DFT results

## AlCoRu6 in Pm-3, cubic
DFT (PBEsol) results
ΔH_f: 0.3 eV/atom

## PtCs2Br6 in Fm-3m, cubic, on the lattice of Cs2NpBr6
DFT (PBEsol) results
avg. NN distance r_NN: 2.792 Å
average Pt-site bond length (6 nearest neighbors): 2.478 Å

## Sn2NiCo in P21/m, monoclinic
PET-OMat-S (machine-learned potential) results
lowest q = 0 optical phonon frequency ν_opt (minus sign if imaginary): 71.11 cm^-1

## Co2RuTa in I4/mmm, tetragonal, +0.8% biaxial strain in the (001) plane
DFT (r2SCAN) results
length of lattice vector a: 3.736 Å
c lattice constant: 7.360 Å
density ρ: 12.93 g/cm3
avg. NN distance r_NN: 2.622 Å
min. Ru–1NN distance: 2.622 Å
maximum distance from Ru to its first-shell neighbors: 2.642 Å

## Pb2ZnS3 in Immm
DFT (LDA) results
lowest q = 0 optical phonon frequency ν_opt (minus sign if imaginary): -132.5 cm^-1

## InHf2N in R-3m, rhombohedral
DFT (r2SCAN) results
length of lattice vector a: 3.219 Å
c lattice constant: 22.29 Å
density ρ: 12.10 g/cm3
avg. NN distance r_NN: 2.451 Å
min. N–1NN distance: 2.239 Å
maximum distance from N to its first-shell neighbors: 2.239 Å

## PbBPO5 in P3121, +2.4% biaxial strain in the (10-10) plane, other dimensions held
DFT (PBEsol) results
median optical excitation energy: 8.711 eV
total energy per atom referenced to zero strain: 8.963 meV/atom
avg. in-plane stress (+ = tension): 5.060 GPa

## CoNi6Sb in P4/mmm
DFT (PBEsol) results
lowest q = 0 optical phonon frequency ν_opt (minus sign if imaginary): 117.9 cm^-1

## Cs2SiH6 in Fm-3m, cubic, +2% uniaxial strain along [001]
MS2 results
V/N: 17 Å³ per atom

## Pt2VS6 in R-3, rhombohedral, spins alternating (10-11) planes
PBEsol+SOC results
largest local spin magnetic moment μ_spin: 1.167 μ_B
magnitude of the largest atomic orbital magnetic moment: 0.066 μ_B

## cubic perovskite NbBaO3, -0.5% biaxial strain in the (111) plane
hybrid DFT (HSE06) results
theoretical energy gap: 0.0 eV

## gamma-Ti3O5 in C2/c
DFT (PBEsol) results
density of states within about 0.4 eV of the Fermi energy: 0.701 states/eV per atom

## Sb2Se3S in Cm, monoclinic
HSE06+D3 results
theoretical energy gap: 1.5 eV

## CrGd2O6 in I-42m, tetragonal, on the lattice of Gd2MoO6
DFT (PBEsol) results
total magnetic moment per atom: 1.6 μ_B/atom

## Al3Zn3Ti2 in Pmmm, orthorhombic
MACE-MPA-0 (machine-learned potential) results
V/N: 15 Å³ per atom

## BiTh in P63/mmc, hexagonal
DFT (PBEsol) results
G_H: 25.80 GPa
modulus of elasticity (Hill average): 69.10 GPa
E − E(CsCl-type): 94.97 meV/atom
polycrystalline Poisson's ratio ν (Hill average): 0.339
longitudinal acoustic velocity (polycrystalline average): 3.134 km/s
transverse elastic wave velocity in the polycrystal: 1.545 km/s